Computed values

Calculations on a Pt<sub>3</sub>Rh electrode on amorphous ZrO<sub>2</sub> with r²SCAN (remark: a learned potential made the glass; this method failed a lab check: effective work function on HfO₂) yield an effective work function of 5.11 eV. Calculations on an Ag electrode on amorphous SiO<sub>2</sub> with r²SCAN (remark: a learned potential made the glass) yield an effective work function of 3.98 eV, a work function of the parted electrode of 4.03 eV and a unrelaxed work of separation of 0.238 J/m². Calculations on a Ti<sub>3</sub>Be electrode on amorphous ZrO<sub>2</sub> with r²SCAN (remark: a learned potential made the glass; this method failed a lab check: effective work function on HfO₂) yield an effective work function of 3.77 eV. Calculations on a W<sub>3</sub>Hf electrode on amorphous ZrO<sub>2</sub> with r²SCAN (remark: a learned potential made the glass; this method failed a lab check: effective work function on HfO₂) yield an effective work function of 3.94 eV. Calculations on a BaZr electrode on amorphous Al<sub>2</sub>O<sub>3</sub> with r²SCAN (remark: a learned potential made the glass; this method failed a lab check: effective work function on HfO₂) yield an effective work function of 3.25 eV. Calculations on MnTa on amorphous HfO2 with r²SCAN (remark: a learned potential made the glass; this method failed a lab check: effective work function on HfO₂) yield an effective work function of 3.84 eV. With r²SCAN, we obtain for a Sr<sub>3</sub>Hf electrode on amorphous HfO<sub>2</sub> (remark: a learned potential made the glass; this method failed a lab check: effective work function on HfO₂) an effective work function of 3.20 eV. Calculations on an Au electrode on amorphous Al<sub>2</sub>O<sub>3</sub> with r²SCAN (remark: a learned potential made the glass; this method failed a lab check: effective work function on HfO₂) yield an effective work function of 5.20 eV. With r²SCAN, we obtain for an AgRu electrode on amorphous SiO<sub>2</sub> (remark: a learned potential made the glass) an effective work function of 3.94 eV, a work function of the parted electrode of 4.08 eV and a unrelaxed work of separation of 0.210 J/m². Calculations on a MoTi electrode on amorphous Al<sub>2</sub>O<sub>3</sub> with r²SCAN (remark: a learned potential made the glass; this method failed a lab check: effective work function on HfO₂) yield an effective work function of 3.81 eV. With r²SCAN, we obtain for a Pt<sub>3</sub>Cd electrode on amorphous HfSiO<sub>4</sub> (remark: a learned potential made the glass; this method failed a lab check: effective work function on HfO₂) an effective work function of 4.74 eV. Calculations on a Ca electrode on amorphous SiO<sub>2</sub> with r²SCAN (remark: a learned potential made the glass) yield an effective work function of 3.02 eV and a work function of the parted electrode of 2.77 eV. Calculations on a MgPt electrode on amorphous Al<sub>2</sub>O<sub>3</sub> with r²SCAN (remark: a learned potential made the glass; this method failed a lab check: effective work function on HfO₂) yield an effective work function of 3.79 eV. With r²SCAN, we obtain for Ni3Pt on amorphous HfO2 (remark: a learned potential made the glass; this method failed a lab check: effective work function on HfO₂) an effective work function of 4.54 eV. With r²SCAN, we obtain for a RuTa electrode on amorphous SiO<sub>2</sub> (remark: a learned potential made the glass) an effective work function of 4.14 eV, a work function of the parted electrode of 4.17 eV and a unrelaxed work of separation of 1.78 J/m². Calculations on a Cr<sub>3</sub>Ru electrode on amorphous ZrO<sub>2</sub> with r²SCAN (remark: a learned potential made the glass; this method failed a lab check: effective work function on HfO₂) yield an effective work function of 4.21 eV. With r²SCAN, we obtain for a FeW electrode on amorphous SiO<sub>2</sub> (remark: a learned potential made the glass) an effective work function of 4.22 eV, a work function of the parted electrode of 4.34 eV and a unrelaxed work of separation of 1.39 J/m². With r²SCAN, we obtain for PtY on amorphous HfO2 (remark: a learned potential made the glass; this method failed a lab check: effective work function on HfO₂) an effective work function of 3.46 eV. With r²SCAN, we obtain for a Ti electrode on amorphous Al<sub>2</sub>O<sub>3</sub> (remark: a learned potential made the glass; this method failed a lab check: effective work function on HfO₂) an effective work function of 3.75 eV. With r²SCAN, we obtain for Y3Co on amorphous SiO2 (remark: a learned potential made the glass) an effective work function of 3.21 eV and a work function of the parted electrode of 2.86 eV. Calculations on a CaRu electrode on amorphous Al<sub>2</sub>O<sub>3</sub> with r²SCAN (remark: a learned potential made the glass; this method failed a lab check: effective work function on HfO₂) yield an effective work function of 3.29 eV. Calculations on a Co<sub>3</sub>Cr electrode on amorphous HfO<sub>2</sub> with r²SCAN (remark: a learned potential made the glass; this method failed a lab check: effective work function on HfO₂) yield an effective work function of 4.30 eV. Calculations on CuIr on amorphous Al2O3 with r²SCAN (remark: a learned potential made the glass; this method failed a lab check: effective work function on HfO₂) yield an effective work function of 4.52 eV. With r²SCAN, we obtain for an OsRu electrode on amorphous ZrO<sub>2</sub> (remark: a learned potential made the glass; this method failed a lab check: effective work function on HfO₂) an effective work function of 4.51 eV. With r²SCAN, we obtain for a CrW electrode on amorphous ZrO<sub>2</sub> (remark: a learned potential made the glass; this method failed a lab check: effective work function on HfO₂) an effective work function of 4.11 eV. With r²SCAN, we obtain for Pt3Zr on amorphous ZrO2 (remark: a learned potential made the glass; this method failed a lab check: effective work function on HfO₂) an effective work function of 4.55 eV. With r²SCAN, we obtain for a Ta<sub>3</sub>V electrode on amorphous ZrO<sub>2</sub> (remark: a learned potential made the glass; this method failed a lab check: effective work function on HfO₂) an effective work function of 4.05 eV. Calculations on a Ta<sub>3</sub>Ru electrode on amorphous Al<sub>2</sub>O<sub>3</sub> with r²SCAN (remark: a learned potential made the glass; this method failed a lab check: effective work function on HfO₂) yield an effective work function of 3.90 eV. Calculations on a NiTa electrode on amorphous HfO<sub>2</sub> with r²SCAN (remark: a learned potential made the glass; this method failed a lab check: effective work function on HfO₂) yield an effective work function of 3.87 eV. With r²SCAN, we obtain for a Nb<sub>3</sub>Ba electrode on amorphous ZrO<sub>2</sub> (remark: a learned potential made the glass; this method failed a lab check: effective work function on HfO₂) an effective work function of 3.56 eV. With r²SCAN, we obtain for a HfMo electrode on amorphous HfO<sub>2</sub> (remark: a learned potential made the glass; this method failed a lab check: effective work function on HfO₂) an effective work function of 3.50 eV. Calculations on an InTa electrode on amorphous Al<sub>2</sub>O<sub>3</sub> with r²SCAN (remark: a learned potential made the glass; this method failed a lab check: effective work function on HfO₂) yield an effective work function of 4.17 eV.